Computed values

| Compound | Symmetry | System | Method | Result |
|---|---|---|---|---|
| trigonal Co2Al3 | P-3m1 | using the Co2Ga3 cell parameters | PBEsol | density of states within about 0.2 eV of the Fermi level 0.796 states/eV per atom |
| orthorhombic Mg5BeNiO8 | Immm | - | PBE0 | calculated band gap 4.03 eV |